NiAu₇ [I4/mmm, #139] by PBEsol => DOS within ~0.4 eV of EF 0.491 states/eV per atom, GH 29.89 GPa, E_VRH 84.95 GPa, elastic constant C11 250.4 GPa, elastic constant C12 133.8 GPa, elastic constant C13 160.6 GPa